Computed values

| Compound | Symmetry | System | Theory | avg. 1NN radial relaxation around the defect (+ outward, − inward) [angstrom] | Largest displacement of a host atom [angstrom] |
|---|---|---|---|---|---|
| In2NS | R-3m | neutral S-on-N antisite, 28-atom cell | DFT-PBE | 0.218 | 0.227 |
| TiSn2S3Se3 | P3m1 | neutral Se vacancy (site 3 of 3), 36-atom cell | PBE+D3(BJ) | -0.036 | 0.697 |
| cotunnite-type CaH2 | - | neutral missing H atom (v_H) (4-fold site), 24-atom host supercell | DFT-PBEsol | 0.023 | 0.056 |
| Pt2Al3 | P-3m1 | neutral Al vacancy (6-fold site), 30-atom cell | DFT-PBEsol | -0.040 | 0.046 |